[PBEsol on r²SCAN geometries] W(110)/m-HfO2(010)/W(110) stack with 5.6 extra O atoms per nm², interstitial H (1.3 Å outside the electrode's outer plane; nearest its centre are H at 0.0 Å, W at 1.9 Å and W at 1.9 Å) in a stack (remark: atoms' shifts narrowly missed their lab check; one small model of the interface): defect-induced initial-state ΔEB(O 1s) for one atom at a distance of 2.9 Å from the defect center = 0.03 eV, defect-induced initial-state ΔEB(W 4f) for one atom at a distance of 2.9 Å from the defect center = 0.02 eV, defect-induced initial-state ΔEB(W 4f) for one atom at a distance of 3.0 Å from the defect center = -0.01 eV, defect-induced initial-state ΔEB(O 1s) for one atom at a distance of 3.1 Å from the defect center = -0.01 eV, defect-induced initial-state ΔEB(O 1s) for one atom at a distance of 3.4 Å from the defect center = 0.13 eV, defect-induced initial-state ΔEB(Hf 4f) for one atom at a distance of 3.4 Å from the defect center = 0.01 eV
[PBEsol on r²SCAN geometries] orthorhombic Hf0.5Zr0.5O2 sandwiched between W(001) electrodes with 6.0 additional O atoms/nm², interstitial O (1.9 Å into the orthorhombic Hf0.5Zr0.5O2 from the electrode's outer plane that the polarization points towards; nearest its centre are O at 0.0 Å, Zr at 2.0 Å and Zr at 2.1 Å) in a stack (remark: atoms' shifts narrowly missed their lab check; one small model of the interface; the stack has a lower, rebuilt form; includes a wider rearrangement of the stack): initial-state contribution to the defect-induced O 1s binding-energy shift ΔEB of an individual atom 2.7 Å from the defect center (algebraically higher of 2 distinct shifts at that distance) = -0.06 eV, defect-induced initial-state ΔEB(O 1s) for one atom at a distance of 2.9 Å from the defect center = -0.09 eV, defect-induced initial-state ΔEB(O 1s) for one atom at a distance of 3.1 Å from the defect center = -0.40 eV, defect-induced initial-state ΔEB(W 4f) for one atom at a distance of 3.2 Å from the defect center = 0.03 eV, defect-induced initial-state ΔEB(O 1s) for one atom at a distance of 3.2 Å from the defect center = -0.43 eV, defect-induced initial-state ΔEB(O 1s) for one atom at a distance of 3.5 Å from the defect center = -0.23 eV
[PBEsol on HSE06 geometries] amorphous HfO2 on an amorphous InGa3Zn2O8 substrate, O vacancy with added N (charge +5; 0.3 Å into the amorphous InGa3Zn2O8 from the interface; nearest its centre are N at 0.0 Å, O at 1.2 Å and O at 1.3 Å) in a stack (remark: atoms' shifts narrowly missed their lab check; one small model of the interface; includes a wider rearrangement of the stack; atoms move off their sites): initial-state contribution to the defect-induced O 1s binding-energy shift ΔEB of an individual atom 3.6 Å from the defect center (algebraically higher of 2 distinct shifts at that distance) = 0.52 eV, defect-induced initial-state ΔEB(Zn 2p) for one atom at a distance of 3.6 Å from the defect center = 0.80 eV, mean defect-induced chemical shift of the oxygen 1s binding energy (initial state, 2 atoms at 3.7 Å from the defect centre) = 0.46 eV
[PBEsol on HSE06 geometries] amorphous ZrO2 on an amorphous Al2O3 substrate, O vacancy (charge 0; 2.0 Å into the amorphous Al2O3 from the interface; nearest its centre are Al at 1.6 Å, Al at 1.8 Å and Al at 2.2 Å) in a stack (remark: atoms' shifts narrowly missed their lab check; one small model of the interface): mean defect-induced chemical shift of the oxygen 1s binding energy (initial state, 2 atoms at 2.5 Å from the defect centre) = 0.07 eV, initial-state O 1s core-level shift (CLS) in binding energy due to the defect for a single atom at 2.8 Å from its centre (lower in value of 2 inequivalent sites there) = -0.02 eV, initial-state contribution to the defect-induced O 1s binding-energy shift ΔEB of an individual atom 2.8 Å from the defect center (algebraically higher of 2 distinct shifts at that distance) = 0.36 eV, initial-state O 1s core-level shift (CLS) in binding energy due to the defect for a single atom at 3.1 Å from its centre (lower in value of 2 inequivalent sites there) = 0.03 eV, initial-state contribution to the defect-induced O 1s binding-energy shift ΔEB of an individual atom 3.1 Å from the defect center (algebraically higher of 2 distinct shifts at that distance) = 0.21 eV, defect-induced initial-state ΔEB(O 1s) for one atom at a distance of 3.2 Å from the defect center = -0.02 eV